## Pd₂TeSe₃ in Pc, No. 7
rev-vdW-DF2 results
E_form: -0.3 eV per atom

## Ca₂AuO₂Cl in R3̄m, No. 166
MACE-MPA-0+D3(BJ) (machine-learned potential) results
elastic tensor component C44: 16.02 GPa
Poisson's ratio (Hill): 0.357
aggregate compressional wave velocity VP: 4.353 km/s
S-wave velocity of the polycrystalline material: 2.055 km/s
θD^el: 258.5 K

## Ca₂MgHgBi₄ in I4̄m2, No. 119
MACE-MPA-0 (machine-learned potential) results
E_form: -0.5 eV per atom

## Sr5CaO6 in C2/m, -3% biaxial strain in the (010) plane
PBEsol results
strain energy per atom: 19.67 meV atom⁻¹
mean in-plane stress (negative in compression): -6.486 GPa

## In6AlAs6P in R3m, -1% biaxial strain in the (0001) plane
PET-MAD-S 1.6 (machine-learned potential) results
cell volume per atom: 27 Å3/atom

## CdI2-type silicon disulfide
HSE06+D3(BJ) results
calculated minimum direct energy gap: 2.906 eV

## PbBi2O6 in P-31m, on the lattice of CaBi2O6
PBEsol results
Voigt–Reuss–Hill shear modulus: 38.69 GPa
E_Hill: 104.5 GPa
elastic tensor component C11: 220.0 GPa
elastic tensor component C12: 137.0 GPa
elastic tensor component C13: 88.80 GPa

## LiNi₅ in R32, No. 155, spin-polarized, FM
r2SCAN results
net magnetic moment μ: 0.5 μB per atom

## Mg₄CuGa in I422, No. 97
r2SCAN results
power reflection coefficient at 589 nm: 79.82 %
n at 589 nm: 1.661
absorption index k at 589 nm: 5.084
n at 193 nm: 0.341
absorption index k at 193 nm: 1.687

## VAl8 in I4/mmm
TASK results
DOS within ~0.2 eV of EF: 0.431 states/eV per atom
spin polarization around the Fermi energy: 8.99 %
largest single-site spin moment (m_max): 2.231 μ_B

## LaZn4 in Cmcm, +5.4% shear strain between [001] and [100]
vdW-DF results
DOS within ~0.2 eV of EF: 0.639 states/eV per atom

## Mn2NiMg3 in P4/mmm
BLYP results
remark: doubtful: it includes the strain energy of another functional's geometry
E_form: 0.1 eV per atom

## n-butane (C₄H₁₀)
mTASK results
remark: doubtful
directional harmonic mean hole mass ⟨1/mh*⟩⁻¹: 4.045 m₀

## magnesium titanate in R3̄, No. 148, R3̄ atomic arrangement with 62% mixed pairs
r2SCAN results
relative energy vs. the R3̄ ordering with 25% heteroatomic pairs: 86.39 meV atom⁻¹

## CsAgBr₂Cl in I4/mmm, No. 139
PBEsol results
elastic tensor component C44: 11.72 GPa
Poisson's ratio (Hill): 0.328
aggregate compressional wave velocity VP: 3.130 km/s
S-wave velocity of the polycrystalline material: 1.584 km/s
θD^el: 172.0 K

## BaHfSb2O8 in P-3m1
LDA results
directional harmonic mean hole mass ⟨1/mh*⟩⁻¹: 2.482 m₀